Formula  System  Method  Remark  Nuclear quadrupole coupling constant C_Q of ¹⁷O [MHz]
amorphous InGaZnO4 of low density (4.75 g/cm³)  O atom (bonded to 2 In and 1 Ga; 2.72 Å from the defect) at an O vacancy holding one H (charge +1; as H on metal; the missing O was bonded to 1 In, 1 Ga and 1 Zn; nearest metals Zn at 1.8 Å, Ga at 2.2 Å, In at 2.2 Å, Ga at 3.2 Å and Zn at 3.7 Å)  LAK on r2SCAN geometries  such values missed their lab check; a learned potential made the glass  3.85